First-principles data

Task: estimate the r²SCAN+SOC result for holes in Rb2ZrF6 (P-3m1) (remark: The holes are so heavy that they may hop rather than move in bands, which the calculation assumes).
Answer: Seebeck coefficient at 600 K (doping 1e+18 per cm³) 916 μV/K, Seebeck coefficient at 600 K (doping 1e+19 per cm³) 718 μV/K, Seebeck coefficient at 600 K (doping 1e+20 per cm³) 520 μV/K and Seebeck coefficient at 600 K (doping 1e+21 per cm³) 321 μV/K

Task: estimate the r²SCAN+SOC result for holes in LaScO3 (R-3c).
Answer: Seebeck coefficient at 600 K (doping 1e+18 per cm³) 681 μV/K, Seebeck coefficient at 600 K (doping 1e+19 per cm³) 484 μV/K, Seebeck coefficient at 600 K (doping 1e+20 per cm³) 303 μV/K and Seebeck coefficient at 600 K (doping 1e+21 per cm³) 190 μV/K

Q: What does r²SCAN+SOC give for valence-band holes in Au1 Ba1 N1 Sr1 (Cmcm) (remark: The undoped crystal's own electrons and holes change the coefficient by 10 μV/K or more up to 10¹⁹ per cm³ at 300 K, up to 10²⁰ at 600 K and up to 10²¹ at 900 K, and the second set's often at heavier doping and lower temperature too. Those values, of which some even have their sign reversed, hang on the gap, and on giving electrons and holes the same relaxation time. r2SCAN usually makes a gap too narrow. HSE06 gives these bands a gap of 0.13 eV)?
A: The Seebeck coefficient at 600 K (doping 1e+18 per cm³) is -51 μV/K, the Seebeck coefficient at 600 K (doping 1e+19 per cm³) is 10 μV/K, the Seebeck coefficient at 600 K (doping 1e+20 per cm³) is 205 μV/K and the Seebeck coefficient at 600 K (doping 1e+21 per cm³) is 99 μV/K.

Q: What does HSE06+SOC give for conduction-band electrons in Cu2 Ga1 In1 Se2 Te2 (C2)?
A: The Seebeck coefficient at 600 K (doping 1e+18 per cm³) is -296 μV/K, the Seebeck coefficient at 600 K (doping 1e+19 per cm³) is -130 μV/K and the Seebeck coefficient at 600 K (doping 1e+20 per cm³) is -73 μV/K.

Task: estimate the r²SCAN+SOC result for conduction-band electrons in O9 P2 Sr2 Te1 (P-1).
Answer: Seebeck coefficient at 600 K (doping 1e+18 per cm³) -667 μV/K, Seebeck coefficient at 600 K (doping 1e+19 per cm³) -469 μV/K, Seebeck coefficient at 600 K (doping 1e+20 per cm³) -271 μV/K and Seebeck coefficient at 600 K (doping 1e+21 per cm³) -80 μV/K

Task: estimate the r²SCAN+SOC result for electrons in MgGa2GeN4 (I-42m).
Answer: Seebeck coefficient at 600 K (doping 1e+18 per cm³) -384 μV/K, Seebeck coefficient at 600 K (doping 1e+19 per cm³) -196 μV/K and Seebeck coefficient at 600 K (doping 1e+20 per cm³) -63 μV/K

Q: What does HSE06 give for valence-band holes in Ag1 Er1 S2 (I41md)?
A: The Seebeck coefficient at 600 K (doping 1e+18 per cm³) is 649 μV/K, the Seebeck coefficient at 600 K (doping 1e+19 per cm³) is 451 μV/K, the Seebeck coefficient at 600 K (doping 1e+20 per cm³) is 255 μV/K and the Seebeck coefficient at 600 K (doping 1e+21 per cm³) is 76 μV/K.

Q: What does r²SCAN+SOC give for conduction-band electrons in baylissite (K2Mg(CO3)2·4H2O)?
A: The Seebeck coefficient at 600 K (doping 1e+18 per cm³) is -517 μV/K, the Seebeck coefficient at 600 K (doping 1e+19 per cm³) is -321 μV/K and the Seebeck coefficient at 600 K (doping 1e+20 per cm³) is -142 μV/K.

Q: What does HSE06+SOC give for conduction-band electrons in As1 Se2 (C2/m)?
A: The Seebeck coefficient at 600 K (doping 1e+18 per cm³) is -500 μV/K, the Seebeck coefficient at 600 K (doping 1e+19 per cm³) is -305 μV/K, the Seebeck coefficient at 600 K (doping 1e+20 per cm³) is -139 μV/K and the Seebeck coefficient at 600 K (doping 1e+21 per cm³) is -65 μV/K.

Q: What does HSE06+SOC give for valence-band holes in S3 Sb1 Sc1 (P21/m)?
A: The Seebeck coefficient at 600 K (doping 1e+18 per cm³) is 528 μV/K, the Seebeck coefficient at 600 K (doping 1e+19 per cm³) is 331 μV/K, the Seebeck coefficient at 600 K (doping 1e+20 per cm³) is 150 μV/K and the Seebeck coefficient at 600 K (doping 1e+21 per cm³) is 37 μV/K.

Q: What does r²SCAN+SOC give for electrons in dolomite-type SrSn(BO3)2 (R-3)?
A: The Seebeck coefficient at 600 K (doping 1e+18 per cm³) is -536 μV/K, the Seebeck coefficient at 600 K (doping 1e+19 per cm³) is -339 μV/K, the Seebeck coefficient at 600 K (doping 1e+20 per cm³) is -159 μV/K and the Seebeck coefficient at 600 K (doping 1e+21 per cm³) is -53 μV/K.

Q: What does HSE06+SOC give for conduction-band electrons in Cs2 O12 Sr1 V4 (P4/mmm)?
A: The Seebeck coefficient at 600 K (doping 1e+18 per cm³) is -714 μV/K, the Seebeck coefficient at 600 K (doping 1e+19 per cm³) is -516 μV/K, the Seebeck coefficient at 600 K (doping 1e+20 per cm³) is -321 μV/K and the Seebeck coefficient at 600 K (doping 1e+21 per cm³) is -145 μV/K.

Task: estimate the r²SCAN+SOC result for valence-band holes in PZT 75/25 (Cm).
Answer: Seebeck coefficient at 600 K (doping 1e+18 per cm³) 672 μV/K, Seebeck coefficient at 600 K (doping 1e+19 per cm³) 474 μV/K, Seebeck coefficient at 600 K (doping 1e+20 per cm³) 281 μV/K and Seebeck coefficient at 600 K (doping 1e+21 per cm³) 117 μV/K

Q: What does r²SCAN+SOC give for conduction-band electrons in C1 Hf2 N4 (P-3m1)?
A: The Seebeck coefficient at 600 K (doping 1e+18 per cm³) is -657 μV/K, the Seebeck coefficient at 600 K (doping 1e+19 per cm³) is -459 μV/K, the Seebeck coefficient at 600 K (doping 1e+20 per cm³) is -263 μV/K and the Seebeck coefficient at 600 K (doping 1e+21 per cm³) is -85 μV/K.

Q: What does r²SCAN+SOC give for valence-band holes in strontium peroxide (Pnma)?
A: The Seebeck coefficient at 600 K (doping 1e+18 per cm³) is 802 μV/K, the Seebeck coefficient at 600 K (doping 1e+19 per cm³) is 603 μV/K, the Seebeck coefficient at 600 K (doping 1e+20 per cm³) is 406 μV/K and the Seebeck coefficient at 600 K (doping 1e+21 per cm³) is 219 μV/K.

Q: What does r²SCAN+SOC give for conduction-band electrons in Na2S·5H2O (Cmcm)?
A: The Seebeck coefficient at 600 K (doping 1e+18 per cm³) is -475 μV/K, the Seebeck coefficient at 600 K (doping 1e+19 per cm³) is -280 μV/K and the Seebeck coefficient at 600 K (doping 1e+20 per cm³) is -111 μV/K.